compound  symmetry  case  method  result
Fe3Co4Si  R-3m  -  r2SCAN  shear modulus 121 GPa; Young's modulus 304 GPa
ordered Mg0.75Hg0.25Te  R3m  -  r²SCAN+rVV10  shear modulus 13 GPa; Young's modulus 35 GPa
CuGa2AsTe2  I-4m2  -  the study of doping limits (r²SCAN, against HSE06's band edges)  n-type doping limit below the conduction-band bottom 0.24 eV; p-type doping limit above the valence-band top -0.31 eV
ordered W0.25Mo0.75  Fm-3m  -  LDA  density 12.92 g/cm³; energy above competing phases 2 meV/atom; states at Fermi level 0.60 per eV per atom
Pd2AuHg  Fm-3m  -  r2SCAN  net magnetic moment 0.00 μB/atom
Pd4AlSi  Pmc21  -  r2SCAN  density 9.30 g/cm³; energy above competing phases 1 meV/atom; cohesive energy 4.87 eV/atom; states at Fermi level 0.21 per eV per atom
ZnBeTe2  I-42d  -  G0W0 with spin-orbit coupling  calculated band gap 2.88 eV
wurtzite-derived ZnSiN2  -  -  HSE06  complexity factor of the electrons in HSE06 1; electron mass in HSE06, in the lightest direction 0.34 mₑ; electron mass in HSE06, in the heaviest direction 0.39 mₑ; least vertical distance from the electrons' band to the next, near its edge, in HSE06 1.92 eV; assured complexity factor of the electrons in HSE06 1; assured density-of-states mass of the electrons in HSE06 0.35 mₑ
CaHg15Be16Te32  I-4  -  HSEsol  calculated band gap 1.92 eV
Mg2Zr  C2/m  -  r2SCAN  energy of the cheapest swap of two unlike atoms 0.82 eV
Ba3In2O6  I4/mmm  (001) surface, against: water  DD-RSH-CAM, as a correction to r²SCAN  ionisation energy by DD-RSH-CAM 5.63 eV; electron affinity by DD-RSH-CAM 2.48 eV
Rh6AuIn5  Cmmm  (100) surface  r2SCAN  surface energy 1.42 J/m2